First-principles data

| crystal | symmetry | functional | remark | mixing energy relative to Sr₂AlNbO₆ and Pb₂AlNbO₆ in the Fm3̄m structure [meV/atom] |
|---|---|---|---|---|
| cubic SrPbAlNbO₆ | F4̄3m | DFT (r2SCAN) | doubtful: the cell and its end members may not have kept one structure | -0.433 |